DFT results

With r²SCAN, we obtain for Hf<sub>3</sub>La<sub>4</sub>O<sub>12</sub> (P-1, no. 2) a NN Hf–O separation of 2.07 Å and a NN La–O separation of 2.30 Å.